Calculated properties

HSE06 run on N₂O₆Pd (space group P2₁/c, no. 14), atomically thin sheet, N = 2 layers finished: calculated band gap = 3.6 eV
GW (G0W0 from r2SCAN) run on SbS2 (space group C2/m) finished: calculated smallest direct gap = 1.434 eV